Simulation summary

At the HSE06 level, Mo substituting for Ta in TiTaIr2 (P4/mmm) (1 in 8) shows a density of states N(E) averaged over approximately E_F ± 0.4 eV of 0.270 states/eV per atom.
According to r2SCAN+rVV10, an Al-on-Ge substitution (AlGe) in La2Ni2GeAs (P-6m2) (1 in 4) (remark: doubtful: it includes the strain energy of another functional's geometry) has a substitutional energy of 1.37 eV.
According to r2SCAN, the (11-20) surface of Zr2InN (R-3m) (8.1 Å film) has a calculated energy band gap of 0.00 eV.
According to PBEsol, a neutral vanadium vacancy (Vac(V)) (next to 7 V and 1 Zn) in V7Zn (R-3m) (32-atom cell, Zn-rich) has an E_form of 2.51 eV.
At the PBEsol level, a Se-on-Sc substitution (SeSc) in thortveitite (Sc2Si2O7) (C2/m) (1 in 8) shows an a-axis length of 6.559 angstrom, a lattice constant b of 8.499 angstrom, a cell length c of 4.673 angstrom, a ⟨d_NN⟩ (dopant site, 6-fold coordination) of 2.273 angstrom and a relative change in volume per atom of 0.609 %.
At the GAM level, a Zr-on-Hf substitution (ZrHf) in CuBiHfS4 (Imma) (1 in 4) shows a substitutional energy of -0.05 eV.
At the optB86b-vdW level, a Bi-on-Pb substitution (BiPb) (site 2 of 3) in ordered PbSe0.25Te0.75 (Pmmm) (1 in 16) shows a calculated width of the largest electronic gap close to E_F of 0.216 eV and a calculated energy gap between occupied and unoccupied states of 0.000 eV.
At the HSE06 level, the (010) surface of CaSn2Se3 (C2/m) (6.3 Å film) shows a calculated energy band gap of 0.00 eV.